Calculations on FrCsPb2F6 [Fm-3m] (biaxial ε_∥ = -1.6%, (111) plane) with hybrid DFT (HSE06) yield a calculated direct band gap of 3.814 eV, an energy difference ΔE with respect to the unstrained lattice of 1.895 meV/atom and a ⟨σ_∥⟩ (tension positive) of -0.814 GPa.

Calculations on trigonal potassium hexahydridosilicate with hybrid DFT (HSE06) yield a calculated direct band gap of 3.076 eV.

Calculations on tin sesquioxide (Sn2O3) [R-3] (biaxial ε_∥ = +1.2%, (0001) plane) with hybrid DFT (HSE06) yield a calculated direct band gap of 3.447 eV.

Calculations on Cd3MgO4 [Pmmm] (fixed Ca3MgO4 cell) with hybrid DFT (HSE06) yield a calculated direct band gap of 1.267 eV.

With TASK, we obtain for W3MoSe2Te6 [P3m1] (uniaxial strain ε = -1.2% along [1-100]) a calculated direct band gap of 0.306 eV.

Calculations on ilmenite-type SnTiO3 [R-3] with hybrid DFT (HSE06) (remark: doubtful: it relaxed to a cell whose proportions differ from the given one's by over 8%) yield a calculated direct band gap of 3.055 eV.

With hybrid DFT (HSE06), we obtain for GaAlAs2 [P3m1] a calculated direct band gap of 1.597 eV.

Calculations on NaLi2VO4 [I-42m] with HSE12+SOC yield a calculated direct band gap of 6.071 eV.